Simulation summary

cobalt disilicide, densely packed, square-faceted A step on the (111) facet, CaF₂ structure, non-reconstructed, from vicinal (113) with monolayer steps separated by 5.4 Å terraces, complete Si–Co–Si sandwich on top, step-edge termination with the third lowest PBEsol energy midway between the Si-rich and Co-rich limits, fewest neighbors on Co (4), 1 fewer Si per edge repeat than bulk and terraces account for, evaluated for the Co having 7 neighbors out to 2.76 Å | DFT-PBEsol | outward displacement from the bulk position normal to the vicinal surface: 0.05 Å | average relative bond-length change Δd/d_bulk: -0.3 % | occupied d-band center relative to the Fermi level: -2.23 eV
hexagonal ruthenium (101̄0) surface (space group P6₃/mmc, no. 194), 16.4 Å slab model cleaved across an interlayer gap of 1.56 Å, relaxed with (1×1) periodicity, Ru atom nearest the vacuum | DFT-r2SCAN (remark: r2SCAN probably overstates the clean faces' magnetism) | z − z_bulk (z along the outward surface normal): -0.10 Å | lateral displacement relative to the bulk-terminated position: 0.00 Å | net Bader charge: -0.05 e | shortest Ru-Ru interatomic distance: 2.601 Å | on-site magnetic moment m: 0.41 μ_B
cubic titanium carbide (111) surface (space group Fm3̄m, no. 225), relaxed 1×1 slab with C and Ti terminations, thickness 17.5 Å, interlayer spacing at the cut 1.25 Å, C-terminated face, C at a depth of 1.65 Å from the outermost atom | DFT-r2SCAN (remark: r2SCAN probably overstates the clean faces' magnetism) | z − z_bulk (z along the outward surface normal): 0.05 Å | lateral displacement relative to the bulk-terminated position: 0.00 Å | net Bader charge: -1.46 e | shortest C-C interatomic distance: 1.646 Å | on-site magnetic moment m: 0.00 μ_B
RuAl (space group Pm-3m), step along [010] on the Al-ended (100) surface, unreconstructed, one layer high, from the vicinal (201) surface with terraces 6.0 Å wide, lowest-energy edge termination in PBEsol at midway chemical potentials, whose least coordinated atom is Al with 6 neighbours, with 0.5 more Al atoms per period than the crystal and its terraces would have, for the Al atom with 6 neighbours within 3.09 Å | DFT-PBEsol | outward displacement from the bulk position normal to the vicinal surface: -0.10 Å | average relative bond-length change Δd/d_bulk: -2.1 %
Si (space group Fd-3m), (110) surface, 19.2 Å slab, relaxed in the 1×1 cell, cut between atomic planes 1.92 Å apart, for the Si atom 0.70 Å below the outermost atom | DFT-r2SCAN | z − z_bulk (z along the outward surface normal): -0.51 Å | lateral displacement relative to the bulk-terminated position: 0.39 Å | net Bader charge: -0.28 e | shortest Si-Si interatomic distance: 2.303 Å
Al (space group Fm-3m), (211) surface, 15.5 Å slab, relaxed in the 1×1 cell, cut between atomic planes 0.81 Å apart, for the Al atom 0.77 Å below the outermost atom | DFT-r2SCAN | z − z_bulk (z along the outward surface normal): -0.05 Å | lateral displacement relative to the bulk-terminated position: 0.01 Å | net Bader charge: 0.00 e | shortest Al-Al interatomic distance: 2.768 Å
cubic indium arsenide (110) surface (space group F4̄3m, no. 216), 19.4 Å thick slab, relaxed (1×1) surface cell, cleaved between planes 2.16 Å apart, both surfaces terminated by In and As, topmost As atom | DFT-r2SCAN | z − z_bulk (z along the outward surface normal): 0.26 Å | lateral displacement relative to the bulk-terminated position: 0.18 Å | net Bader charge: -0.68 e | shortest As-In interatomic distance: 2.616 Å
cubic barium fluoride (211) surface (space group Fm3̄m, no. 225), fluorite phase, 16.4 Å slab model, atomic positions optimized in a (1×1) cell, cleaved between atomic layers separated by 1.26 Å, each face exposing barium and fluorine, for the fluorine lying 2.39 Å deeper than the outermost atom | DFT-r2SCAN | z − z_bulk (z along the outward surface normal): -0.11 Å | lateral displacement relative to the bulk-terminated position: 0.13 Å | net Bader charge: -0.86 e | shortest F-Ba interatomic distance: 2.591 Å